{"compound": "Sc4AgC2I", "space_group": "P-6m2", "method": "GGA-PBEsol", "ρ [g/cm^3]": 5.25, "DOS at EF [per eV per atom]": 0.61}
{"compound": "C2InO6Rb", "space_group": "R-3, No. 148", "system": "temperature: 300", "method": "Boltzmann equation in PET-MAD, on a structure that the potential relaxed and DFT didn't", "relative coherence contribution to the lattice thermal conductivity at 300 K (BTE, machine-learned potential) [%]": 13, "τ_4ph⁻¹/τ_tot⁻¹ for heat-carrying phonons at T = 300 K (machine-learned potential, Boltzmann equation) [%]": 26, "phonon mean-free-path at a normalised accumulated thermal conductivity of 0.5 at 300 K (Peierls–Boltzmann equation, ML interatomic potential) [nm]": 12.9}
{"compound": "K2Pd3S4", "space_group": "Fddd, No. 70", "method": "r²SCAN", "ρ [g/cm^3]": 4.13, "E_hull (compound itself excluded from the hull) [meV/atom]": -33, "cohesive energy (E_coh) [eV per atom]": 3.71}
{"compound": "double perovskite F6InNaRb2", "method": "r²SCAN", "ρ [g/cm^3]": 4.33, "E_hull (compound itself excluded from the hull) [meV/atom]": -49, "cohesive energy (E_coh) [eV per atom]": 4.04}
{"compound": "Ba3CaO12Ti4", "space_group": "P4mm, No. 99", "method": "r²SCAN", "magnetic moment [μB/atom]": 0.00}
{"compound": "Ti5Al2C3", "space_group": "R-3m", "method": "r²SCAN", "total solar absorptance of a smooth, flat surface [%]": 49, "plasmonic quality factor −ε1/ε2 at 633 nm": 0.00, "reflectance (633 nm) [%]": 46, "T_vis (daylight, 10 nm thick film) [%]": 27, "reflectance contrast between polarisations at 633 nm [points]": 12}
{"compound": "CaLiSb", "space_group": "Pnma, No. 62", "method": "r²SCAN", "ε_inf": 9.06}
{"compound": "lanthanum metaphosphate (LaP3O9)", "space_group": "P21/c, No. 14", "method": "r²SCAN", "ε_inf": 2.66, "frequency of the lowest-lying optic mode at the zone centre [cm-1]": 27, "highest optical phonon frequency for q → 0 including the nonanalytic term [cm-1]": 1348}
{"compound": "BaSiZn", "space_group": "P63/mmc, No. 194", "method": "r²SCAN+rVV10", "magnetic moment [μB/atom]": 0.00}
{"compound": "CaI3(SCN)", "space_group": "Pmn21", "method": "r²SCAN+rVV10", "remark": "without LO-TO splitting", "ω_max(Γ) [cm-1]": 2186}
{"compound": "zinc indium telluride (ZnIn2Te4)", "space_group": "I-42m, No. 121", "method": "r²SCAN", "V/N [Å³ per atom]": 34.5}
{"compound": "Cd3SiO5", "space_group": "P-43m", "method": "a calculation of effective masses (r²SCAN on HSE06's structure, without spin-orbit coupling)", "avg. mh* [m0]": 1.53, "electron density-of-states effective mass [m0]": 0.24, "m*e along the lightest axis [m0]": 0.24, "largest principal value of the conduction-band effective mass tensor [m0]": 0.24, "energy separation to the next conduction band at the CBM [eV]": 5.00, "DOS effective mass md* for holes [m0]": 5.02}
{"compound": "Cs3Ga5In4", "space_group": "I-4m2, No. 119", "method": "r²SCAN with independent particles and r²SCAN's gap", "electronic contribution to the relative permittivity at the independent-particle level": 28.11, "variation of the optical absorption onset with polarisation [eV]": 0.21}
{"compound": "AgLi2Si", "space_group": "F-43m, No. 216", "method": "r²SCAN", "V/N [Å³ per atom]": 14.3}
{"compound": "Ba2Ge2PtZn", "space_group": "P-6m2, No. 187", "method": "r²SCAN", "V/N [Å³ per atom]": 27.0}
{"compound": "Be2C7Mo6", "space_group": "R-3m, No. 166", "method": "PBEsol, Reuss's bound at 300 K", "bulk modulus in the Reuss approximation at 300 K calculated with the PBEsol functional [GPa]": 330.6}